Computed values

HSE06 predicts that V substituting for Mg (6-fold site) in Mg2TiO4 (P4122) (1 in 8) has a cell parameter a of 5.978 angstrom, a lattice constant c of 8.389 angstrom, a doped-site bond distance d_avg, averaged over the 6 nearest neighbours of 2.105 angstrom and a volumetric strain based on volume per atom of 0.280 %.